Computed values

Within HSE06 on r2SCAN geometries, a Ga atom (bonded to 5 O; 2.67 Å from the defect) at interstitial H (charge -1; as a hydroxyl; nearest metals Zn at 2.6 Å, Ga at 2.7 Å, In at 2.7 Å, In at 2.7 Å and Zn at 3.1 Å) in amorphous In-Ga-Zn oxide (In:Ga:Zn = 2:1:1) (remark: such values missed their lab check; a learned potential made the glass; it may ionize in a larger cell; metals trap two of the electrons, and in HSE06 such forms are almost never as stable as charge +1) is found to have a ⁷¹Ga C_Q of 15.0 MHz.
Co substituting for Ni at the coincidence interface of NiAl(110) with O-terminated α-quartz SiO2(0001) (one solute atom per 1.74 nm², matched at 15:8 surface cells, rotated by 30°, SiO2 strained by 2.9% and 0.8%) was studied in PBEsol (remark: the same calculation in r2SCAN missed its lab check; an idealized interface, with no sites tried inside the SiO2; the partner has distorted; the conductor would break within itself first; the fracture surfaces are metastable; the bare oxygen-rich face may have a lower form), where its solute-induced change in the work of separation per solute atom in the Rice-Wang model, solute on the NiAl side after fracture (negative = embrittling) equals -0.13 eV.